Computed values

- MoTi<sub>4</sub>ZrO<sub>13</sub> (C2/m): r2SCAN+rVV10 shear elastic modulus 55 GPa, elastic modulus 144 GPa
- Be<sub>4</sub>CdTe<sub>5</sub> (P2<sub>1</sub>): r2SCAN+rVV10 shear elastic modulus 34 GPa, elastic modulus 84 GPa
- Rb2CdSnTe4 (I-42m): r2SCAN+rVV10 shear elastic modulus 12 GPa, elastic modulus 31 GPa
- PtMg<sub>3</sub> (P6<sub>3</sub>/mmc): DFT (r2SCAN) shear elastic modulus 25 GPa, elastic modulus 68 GPa
- Ti<sub>18</sub>S<sub>19</sub> (Cm): DFT (r2SCAN) shear elastic modulus 99 GPa, elastic modulus 240 GPa
- Ag<sub>3</sub>SO<sub>4</sub> (Fm-3m): DFT (r2SCAN) shear elastic modulus 22 GPa, elastic modulus 60 GPa
- ordered Ga<sub>0.75</sub>Al<sub>1.25</sub>O<sub>3</sub> (R3c): DFT (r2SCAN) shear elastic modulus 139 GPa, elastic modulus 351 GPa
- NbSmSr<sub>2</sub>O<sub>6</sub> (P2<sub>1</sub>/c): DFT (r2SCAN) shear elastic modulus 71 GPa, elastic modulus 183 GPa